r2SCAN+D3(BJ)-ATM predicts that a rhenium-for-molybdenum substitution (site 2 of 2) in WTiMo2S8 [#25] (1 out of 4) has a substitution energy of 0.26 eV. PBEsol+DMFT gives Mg substituting for Co (12-fold site) in Co4N [Pm-3m] (12.5% Mg) a largest lasting moment of a d shell in the paramagnet of 1.667 μB and a largest instantaneous moment of a d shell of 1.891 μB. DFT (PBEsol) gives SrRhAs [#198] a theoretical band gap of 0.00 eV. SCAN+rVV10 gives the (010) surface of Ba2MgAl2As4 [C2/m] (4.0 Å film) an electron affinity of 2.18 eV. r2SCAN+rVV10 gives ordered WSe0.5Te1.5 [#8] an electron effective mass of 0.49 electron masses. r2SCAN meta-GGA predicts that a neutral Ba vacancy in NaBaHgBi [F-43m] (32-atom cell) has a mean outward shift of the defect site's first shell of neighbours of -0.553 Å and a largest shift of a host atom of 1.070 Å. r2SCAN+SOC predicts that a molybdenum-for-titanium substitution in TiIr3 [#194] (1 out of 6) has a substitution energy of 0.94 eV. r2SCAN meta-GGA predicts that Ti5MoZn4(110) surface [#123] (8.9 Å slab) has a surface energy of 2.06 J/m². HSE06 hybrid DFT gives a zinc-for-titanium substitution in tetragonal strontium titanate (1 out of 8) (remark: doubtful: it includes the strain energy of another functional's geometry) a substitution energy of 10.70 eV. r2SCAN meta-GGA gives BaSrCa2Sb2O [#107] a lattice constant a of 4.842 Å, a lattice constant c of 17.46 Å, a density of 4.579 g/cm³, a mean distance to the nearest neighbour of 2.807 Å and a shortest distance between two atoms of 2.425 Å. r2SCAN+D3(BJ)-ATM+SOC predicts that La2PtAs2(10-10) surface [#194] (15.0 Å slab) (remark: doubtful: it includes the strain energy of another functional's geometry) has a surface energy of 1.46 J/m². DFT (PBEsol) predicts that ordered Ga0.25Al0.75As0.5Sb0.25P0.25 [#6] has an electron effective mass of 0.18 electron masses.